Formula & Space group & Case & Theory & Remark & Result \\
\hline
wolframite-type gallium tantalate & No. 13 & P$_\text{O}$ (next to 1 Ga and 2 Ta), on 1 of 16 sublattice sites & LDA & doubtful: the moment doesn't fit the electron count, so bands are partly filled on this k-mesh & net spin moment of the cell 0.885 μB; largest spin moment on one atom 0.212 μB \\
tetragonal Ag$_2$Bi$_2$O$_2$SSe & No. 99 & P$_\text{Se}$, on 1 of 4 sublattice sites & r2SCAN+D3(BJ) & - & net spin moment of the cell 1 μB; largest spin moment on one atom 0.325 μB \\
orthorhombic Rh$_2$Ge & No. 62 & - & PBEsol & - & density of states within about 0.4 eV of the Fermi level 0.701 states/eV per atom \\
GaAlNP & P3m1 & neutral P-on-N antisite, 36-atom cell, from the pure elements & r2SCAN & - & formation energy -0.01 eV \\
MnPd5S & P4/mmm & Mg substituting for Mn, 1 in 4 & optPBE-vdW & doubtful: it includes the strain energy of another functional's geometry & substitution energy -1.37 eV \\
silicon phosphide & - & neutral V$_\text{Si}$ in a sheet, supercell of 64 atoms & PBEsol & - & work function 5.63 eV \\
CoNiCu4 & Cm & - & PBEsol & - & density of states within about 0.2 eV of the Fermi level 0.840 states/eV per atom; spin polarisation near the Fermi level -51.34 %; shear modulus (Hill average) 68.02 GPa; Young's modulus (Hill average) 181.9 GPa; largest spin moment on one atom 1.526 μB; Poisson's ratio (Hill average) 0.337 \\
orthorhombic Ba$_2$CdAsBi & No. 36 & (110) facet, 13.7 Å thin film & r2SCAN & - & electron affinity 1.96 eV \\
NiAs-type titanium monosulfide & - & Br$_\text{S}$, on 1 of 18 sublattice sites & LDA & doubtful: it includes the strain energy of another functional's geometry & substitution energy 2.20 eV \\
cubic NbRhNi$_4$ & No. 216 & Ta$_\text{Nb}$, on 1 of 4 sublattice sites & PBEsol & - & density of states within about 0.4 eV of the Fermi level 1.175 states/eV per atom \\
TaNbV10 & C2/m & - & PBEsol & - & density 7.873 g/cm³; mean distance to the nearest neighbour 2.531 Å; lattice constant a 8.555 Å; lattice constant b 6.025 Å; lattice constant c 6.754 Å; β of the conventional cell 108.4 ° \\
MnAsS$_4$ & - & Ge$_\text{As}$ in a sheet, on 1 of 6 sublattice sites & HISS & - & density of states within about 0.4 eV of the Fermi level 0.157 states/eV per atom; spin polarisation near the Fermi level 20.59 %; net spin moment of the cell 13.55 μB; largest spin moment on one atom 3.385 μB \\
Pt2CoPdNi12 & Fmm2 & - & PET-OMat-S (machine-learned potential) & - & volume 11.8 Å³/atom \\
Pt8Ag & I4/mmm & - & PBEsol & - & lowest optical phonon at the zone centre (negative if imaginary) 19.34 cm⁻¹ \\
orthorhombic Nb$_{14}$WRh & No. 65 & neutral V$_\text{Nb}$ (site 4 of 6), 32-atom supercell, referenced to the pure elements & r2SCAN+SOC & doubtful: it includes the strain energy of another functional's geometry & formation energy 3.43 eV \\
orthorhombic ordered Cd$_{0.25}$Zn$_{0.75}$Te & No. 25 & - & PET-OMat-S (machine-learned potential) & - & volume 31.1 Å³/atom \\
monoclinic SrSeV$_2$O$_8$ & No. 12 & - & HSE06 & - & calculated band gap 2.66 eV \\
full-Heusler FeCo$_2$Ge & - & In$_\text{Ge}$, on 1 of 8 sublattice sites & r2SCAN & - & density of states within about 0.4 eV of the Fermi level 0.209 states/eV per atom; spin polarisation near the Fermi level 47.54 %; net spin moment of the cell 47 μB; largest spin moment on one atom 3.137 μB \\
Ru4Co5Ir3 & C2 & - & r2SCAN & - & density 14.33 g/cm³; mean distance to the nearest neighbour 2.547 Å; lattice constant a 8.635 Å; lattice constant b 7.764 Å; lattice constant c 4.486 Å; β of the conventional cell 100.6 ° \\
Y2Pd9Te & P4/mmm & Zr substituting for Y, 1 in 4 & BEEF-vdW & - & density of states within about 0.4 eV of the Fermi level 0.475 states/eV per atom \\
La4PdPt3Ge4N4 & I-42m & - & PBEsol & - & formation energy -1.02 eV/atom \\
monoclinic ordered Hf$_{0.5}$Zr$_{0.5}$STe & No. 12 & - & MS-B86bl & - & density of states within about 0.4 eV of the Fermi level 0.314 states/eV per atom \\
NiYb & - & (010)-oriented film, around 10 Å in thickness & PBEsol & - & lattice constant a 5.404 Å; lattice constant b 7.225 Å; mean distance to the nearest neighbour 2.540 Å; height between the outermost atoms 7.863 Å \\
monoclinic ordered PtSSe$_{0.5}$Te$_{0.5}$ & No. 10 & neutral Pt$_\text{Te}$, 24-atom supercell, referenced to the pure elements & HSE06 & doubtful: it includes the strain energy of another functional's geometry & formation energy 0.67 eV \\
rhombohedral ordered InTe$_{0.4}$Se$_{0.4}$S$_{0.2}$ & No. 160 & P$_\text{S}$, on 1 of 4 sublattice sites & r2SCAN+D4+SOC & - & density of states within about 0.4 eV of the Fermi level 0.378 states/eV per atom \\
monoclinic TiGeO$_4$ & No. 12 & (100) facet, 4.7 Å thin film & HSE06 & - & ionization potential 7.31 eV \\
monoclinic Ni$_3$Bi$_2$Te$_2$ & No. 12 & (001) facet, 11.5 Å thin film & LDA & doubtful: it includes the strain energy of another functional's geometry & surface energy 0.55 J/m2 \\
rhombohedral FeIr$_2$Pd & No. 160 & - & PBEsol & - & magnetic moment 0.43 μB/atom \\
hexagonal Hf$_6$VAs$_2$ & No. 189 & (10-10) facet, 19.1 Å thin film & r2SCAN & - & surface energy 1.53 J/m2 \\
tetragonal tantalum phosphide & No. 109 & (100) facet, 8.3 Å thin film & r2SCAN & - & work function 4.84 eV \\
LuPd2Si2 & I4/mmm & - & HLE17 & - & density of states within about 0.4 eV of the Fermi level 0.406 states/eV per atom \\
TaWAs2 & Amm2 & - & r2SCAN & - & mean distance from Ta to its 5 nearest neighbours 2.645 Å \\